Simulation summary

scalar-relativistic ωB97M-V predicts that an isolated neutral H–P atom pair (zero of energy at infinitely separated atoms, lowest electronic state obtained) (remark: not checked against measurements) has a V(r = 1.2 Å) of -2.545 eV. HSE06-D3//r2SCAN+rVV10 predicts that atomic N adsorbed on β-Si3N4(0001) with 6.0 F and 6.0 NH per nm² (coverage 0.67 per nm²) (remark: not checked against measurements; a bond of the surface opens) has a binding energy to the surface (negative if bound) of -1.38 eV and an adsorption energy referenced to half a gas-phase N2 molecule of 3.52 eV. DFT (PBEsol) predicts that B3-type GaN with cation-site occupancies of 25% Ca and 25% Hf (0 GPa, Ga24Ca12Hf12N48 quasirandom supercell, single configuration) (remark: not checked against measurements) has a cell parameter a of 4.785 Å. PBE0-D3(BJ)/SMD//B3LYP-D4 with no outer waters gives the aqueous conversion of [Al(HO2)3(H2O)3] (octahedral, singlet, ligand bound by 3 O, protonated at O ×3) to [Al(HO2)3(H2O)2] (trigonal bipyramidal, singlet, ligand bound by 3 O, protonated at O ×3) (balanced by liquid water; ligand, in any protonation state: peroxide) (remark: not checked against measurements) a standard Gibbs energy change at 25 °C of -11.2 kJ/mol.